First-principles data

DFT (r2SCAN) predicts that the Cd₅S₃SeTe(010) surface [Imm2] (d_slab = 6.4 Å) has a surface energy σ of 0.41 J/m^2.

DFT (PBEsol) gives the Ag₂PdSnF₈(110) surface [P1̄] (d_slab = 11.2 Å) an EA of 5.74 eV.

DFT (r2SCAN) gives Eu₂Zn₄Si₃Ge [Amm2] (remark: doubtful: it includes the strain energy of another functional's geometry) an excess enthalpy over a mechanical mixture of I4/mmm EuZn₂Si₂ and I4/mmm EuZn₂Ge₂ of 1.078 meV atom⁻¹.

DFT (LDA) gives the SrAg₂GeSi(100) surface [I4mm] (d_slab = 8.7 Å) a mean density of states in a window of roughly ±0.2 eV centred on EF of 0.362 states/eV per atom.

MACE-MPA-0 (machine-learned potential) gives La₂Ir₂Ni [Immm] a ΔEf of -0.60 eV/atom.

PET-OMAD-S (machine-learned potential) gives palladium substituting for rhodium (Pd_{Rh}) (site 1 of 2) in Rh₃Ni₂CuAl₆ [C2/m] (1 out of 9) a substitutional energy of 0.47 eV.

DFT (LDA) predicts that P substituting for Sn (next to 2 Ge and 2 Sn) in Sn2GeSi [I212121] (1 in 16) (remark: doubtful) has a substitutional energy of 0.42 eV.

DFT (r2SCAN) gives Pb8Cd2TeS3Se6 [Pm] a hole conductivity effective mass (directional harmonic mean) of 0.258 m_e.

DFT (LDA) predicts that P substituting for N (next to 3 Sc and 3 Ti) in Sc2Ti2N3 [P-1] (1 in 15) has a mean density of states in a window of roughly ±0.4 eV centred on EF of 0.423 states/eV per atom.

r²SCAN+D3(BJ)-ATM predicts that the Ti₆CN₂O₃(100) surface [C2/m] (d_slab = 19.1 Å) has a mean density of states in a window of roughly ±0.2 eV centred on EF of 0.457 states/eV per atom.

BEEF-vdW gives IrRh₂Co₄Ni [I4/mmm] a magnetic moment of 1.12 Bohr magnetons per atom.

DFT (r2SCAN) predicts that a neutral tantalum monovacancy (V_{Ta}) in Ta₂Pd₉Zn [P4/mmm] (supercell of 24 atoms) has a mean density of states in a window of roughly ±0.4 eV centred on EF of 0.613 states/eV per atom.

hybrid DFT (HSE06) gives tungsten substituting for niobium (W_{Nb}) in Cs₅Nb₂S₄Cl₉ [Immm] (1 out of 4) a calculated max. energy gap near EF of 1.943 eV, a calculated electronic gap between occupied and empty levels of 0.788 eV, a total spin moment ms of the cell of 1 μB and a maximum local spin moment of 0.255 μB.

rVV10 gives a 2D sheet of PuI₃ [Cmcm] (1-layer slab) a maximum local spin moment of 4.969 μB.

rMS-RPBEl gives lead substituting for titanium (Pb_{Ti}) (next to 4 Nb and 8 Si) in Ti₂NbVSi₄ [Pmmm] (12.5% Pb substitution) a mean density of states in a window of roughly ±0.4 eV centred on EF of 0.523 states/eV per atom.

r²SCAN+rVV10 gives Pd₂Ge₂S₄TeSe [Cm] a ΔEf of -0.40 eV/atom.